[r2SCAN with HSE06 band edges] Ti2In2O7 [C2/m], F_O, site 2c at 0 0 0.5, in the growth that favours it most (remark: further charges may be stable): E_f(q = +1, EF = E_VBM) = -3.12 eV, E_f(q = 0, EF = E_VBM) = 0.77 eV
[r2SCAN with HSE06 band edges] Sr6Y2Ga4O15 [C2], Mn on Ga's site, site 4c at 0.01 0.51 0.23, in the growth that favours it most (remark: further charges may be stable): E_f(q = +2, EF = E_VBM) = -4.04 eV, E_f(q = +1, EF = E_VBM) = -1.74 eV, E_f(q = -1, EF = E_VBM) = 4.27 eV, E_f(q = -2, EF = E_VBM) = 9.32 eV, E_f(q = -3, EF = E_VBM) = 13.39 eV, E_f(q = -4, EF = E_VBM) = 18.57 eV